{"compound": "Al-site S at the [1-10] symmetric tilt Σ3 (111) grain boundary in CsCl-type NiAl", "system": "one solute atom per 0.57 nm²", "method": "r2SCAN", "remark": "not checked against measurements", "E_seg at the most stable segregation site, relative to a substitutional site in bulk NiAl (negative if bound) [eV]": -0.96}